First-principles data

clean Ru(0001), band of the skeletal bend at N bonded to two C and two Ru (mixed with the rock of CH3 bonded to N; symmetric Ru-N stretch of N bonded to two C and two Ru; the highest in wavenumber of 3 such; one mode per cell) at the reacting site before the step NMe2* + H* → HNMe2 (earlier: HNMe2 dissociates at a bond to H), 1.0 nm² surface cell; rev-vdW-DF2 (remark: such values missed their lab check in r2SCAN+rVV10); harmonic vibrational frequency: 503 cm⁻¹